First-principles data

reaction Ni(Me-amd)2* + H* → Ni(Me-amd)* + HMe-amd* on Al-terminated Ni2Al3(10-11), HMe-amd: N,N'-dimethylacetamidine, Me-amd: N,N'-dimethylacetamidinate
functional: rev-vdW-DF2
remark: the saddle is only one stage's, and another may be higher; a lower path, on which other bonds change too, may exist; the barrier may be far too high, as the path may not begin at the reactant's lowest pose; DFT didn't follow the whole path
TS Ni···N distance (bond cleavage): 1.99 Å
length of the forming N-H bond in the transition state: 1.53 Å
ν_imag of the transition state (magnitude, slab frozen): 1159 cm^-1
net Bader charge of the adsorbate at the transition state: -4.13 e
zero-point energy contribution to the forward activation barrier: -0.06 eV